amorphous Zr37Al34Ta29 oxide
functional: r2SCAN+rVV10
remark: a learned potential made the glass
mean Born charge (Al): 3.08 e
mean Born charge (O): -2.31 e
mean Born charge (Ta): 5.69 e
mean Born charge (Zr): 5.01 e

amorphous Si80Al12Ca8 oxide
functional: r2SCAN+rVV10
remark: a learned potential made the glass
mean Born charge (Al): 2.62 e
mean Born charge (Ca): 2.32 e
mean Born charge (O): -1.64 e
mean Born charge (Si): 3.19 e

non-crystalline (ZnO)0.719(In2O3)0.124(ZrO2)0.157
functional: r2SCAN+rVV10
remark: a learned potential made the glass
mean Born charge (In): 3.24 e
mean Born charge (O): -2.22 e
mean Born charge (Zn): 2.13 e
mean Born charge (Zr): 5.02 e

amorphous 67.8TiO2-9.3Bi2O3-23TeO2 (mol%)
functional: r2SCAN+rVV10
remark: a learned potential made the glass
mean Born charge (Bi): 4.59 e
mean Born charge (O): -2.56 e
mean Born charge (Te): 4.40 e
mean Born charge (Ti): 5.16 e

non-crystalline (SiO2)0.773(Y2O3)0.136(SrO)0.091
functional: r2SCAN+rVV10
remark: a learned potential made the glass
mean Born charge (O): -1.80 e
mean Born charge (Si): 3.23 e
mean Born charge (Sr): 2.46 e
mean Born charge (Y): 3.59 e

non-crystalline SiO2–La2O3 (96.4 mol% SiO2, 3.6 mol% La2O3)
functional: r2SCAN+rVV10
remark: a learned potential made the glass; the cells have voids
mean Born charge (La): 3.60 e
mean Born charge (O): -1.64 e
mean Born charge (Si): 3.21 e

non-crystalline (HfO2)0.692(TiO2)0.209(Al2O3)0.099
functional: r2SCAN+rVV10
remark: a learned potential made the glass
mean Born charge (Al): 3.14 e
mean Born charge (Hf): 5.06 e
mean Born charge (O): -2.44 e
mean Born charge (Ti): 4.61 e

non-crystalline (TiO2)0.742(Al2O3)0.182(Ta2O5)0.075
functional: r2SCAN+rVV10
remark: a learned potential made the glass
mean Born charge (Al): 3.26 e
mean Born charge (O): -2.36 e
mean Born charge (Ta): 5.89 e
mean Born charge (Ti): 4.86 e

non-crystalline TiO2–GeO2 (90 mol% TiO2, 10 mol% GeO2)
functional: r2SCAN+rVV10
remark: a learned potential made the glass
mean Born charge (Ge): 4.23 e
mean Born charge (O): -2.58 e
mean Born charge (Ti): 5.28 e

non-crystalline (La2O3)0.353(TiO2)0.331(ZrO2)0.23(Sc2O3)0.086
functional: r2SCAN+rVV10
remark: a learned potential made the glass
mean Born charge (La): 4.24 e
mean Born charge (O): -2.57 e
mean Born charge (Sc): 3.73 e
mean Born charge (Ti): 4.42 e
mean Born charge (Zr): 5.00 e

non-crystalline Ge35Sb14Se51 (at.%)
functional: r2SCAN+rVV10
remark: a learned potential made the glass
mean Born charge (Ge): 2.10 e
mean Born charge (Sb): 1.95 e
mean Born charge (Se): -1.92 e

amorphous Zn69W17Ga14 oxide
functional: r2SCAN+rVV10
remark: a learned potential made the glass
mean Born charge (Ga): 2.91 e
mean Born charge (O): -1.97 e
mean Born charge (W): 5.09 e
mean Born charge (Zn): 2.19 e

non-crystalline SiO2–Al2O3 (86.4 mol% SiO2, 13.6 mol% Al2O3)
functional: r2SCAN+rVV10
remark: a learned potential made the glass; the cells have voids
mean Born charge (Al): 2.60 e
mean Born charge (O): -1.61 e
mean Born charge (Si): 3.18 e

non-crystalline (La2O3)0.333(PbO)0.667
functional: r2SCAN+rVV10
remark: a learned potential made the glass; the cells have voids
mean Born charge (La): 4.16 e
mean Born charge (O): -2.67 e
mean Born charge (Pb): 2.54 e

amorphous Si55Ge34Ca11 oxide
functional: r2SCAN+rVV10
remark: a learned potential made the glass
mean Born charge (Ca): 2.34 e
mean Born charge (Ge): 3.25 e
mean Born charge (O): -1.67 e
mean Born charge (Si): 3.25 e

amorphous Ga83Zr17 oxide
functional: r2SCAN+rVV10
remark: a learned potential made the glass
mean Born charge (Ga): 3.01 e
mean Born charge (O): -2.10 e
mean Born charge (Zr): 4.88 e

non-crystalline HfO2–SiO2–Al2O3 (78.8 mol% HfO2, 17.6 mol% SiO2, 3.6 mol% Al2O3)
functional: r2SCAN+rVV10
remark: a learned potential made the glass
mean Born charge (Al): 2.97 e
mean Born charge (Hf): 4.87 e
mean Born charge (O): -2.30 e
mean Born charge (Si): 3.54 e

non-crystalline HfO2–SiO2 (64 mol% HfO2, 36 mol% SiO2)
functional: r2SCAN+rVV10
remark: a learned potential made the glass
mean Born charge (Hf): 4.78 e
mean Born charge (O): -2.16 e
mean Born charge (Si): 3.55 e

non-crystalline As49Sb16Se13S22 (at.%)
functional: r2SCAN+rVV10
remark: a learned potential made the glass
mean Born charge (As): 0.44 e
mean Born charge (S): -2.02 e
mean Born charge (Sb): 2.62 e
mean Born charge (Se): -1.64 e

non-crystalline As6Te7Se87 (at.%)
functional: r2SCAN+rVV10
remark: a learned potential made the glass
mean Born charge (As): 1.63 e
mean Born charge (Se): -0.18 e
mean Born charge (Te): 0.86 e

non-crystalline Ge8Te60S32 (at.%)
functional: r2SCAN+rVV10
remark: a learned potential made the glass
mean Born charge (Ge): 2.93 e
mean Born charge (S): -1.78 e
mean Born charge (Te): 0.54 e

non-crystalline (ZnO)0.427(Al2O3)0.167(In2O3)0.167(ZrO2)0.24
functional: r2SCAN+rVV10
remark: a learned potential made the glass
mean Born charge (Al): 2.79 e
mean Born charge (In): 3.24 e
mean Born charge (O): -2.15 e
mean Born charge (Zn): 2.12 e
mean Born charge (Zr): 4.83 e

non-crystalline Ge20Se71S9 (at.%)
functional: r2SCAN+rVV10
remark: a learned potential made the glass
mean Born charge (Ge): 2.35 e
mean Born charge (S): -1.22 e
mean Born charge (Se): -0.51 e

amorphous Al62Si28Zr10 oxide
functional: r2SCAN+rVV10
remark: a learned potential made the glass
mean Born charge (Al): 2.82 e
mean Born charge (O): -1.83 e
mean Born charge (Si): 3.22 e
mean Born charge (Zr): 4.42 e